## borophosphosilicate glass with three B and two P to 14 Si (modelled as Si28B6P4O75), reaction B-O + H2O → B-OH + H-O of one molecule with one B-O bond, at one 1.38 Å bond picked as typical, with the attacked B bonded to 3 O, and the leaving O to 1 B and 1 P at an angle of 142° to the bond, at the transition state
r2SCAN+rVV10 results
remark: the glass is a bond-switching model
imaginary wavenumber with the rest of the glass held still: 746 cm-1
distance from the attacked B to the leaving O: 1.92 Å
distance from the attacked B to the molecule's O: 1.50 Å
distance from the molecule's O to the transferred H: 1.12 Å
distance from the leaving O to the transferred H: 1.33 Å

## amorphous SiCN:H dielectric whose H atomic fraction is 39% (represented by Si36N22C28H54), reaction Si-CH3 + NH3 → Si-NH2 + CH4 of one molecule with one Si-CH3 bond, transition state of attack on Si (linked to 2 N, 2 C) with C leaving (linked to 3 H, 1 Si, at 107°/111°/115° to the bond), for one representative linkage of 1.87 Å
r2SCAN+rVV10 results
remark: the glass is a bond-switching model
imaginary wavenumber with the rest of the glass held still: 476 cm-1
distance from the attacked Si to the leaving C: 2.69 Å
distance from the attacked Si to the molecule's N: 1.83 Å
distance from the molecule's N to the transferred H: 1.06 Å
distance from the leaving C to the transferred H: 1.78 Å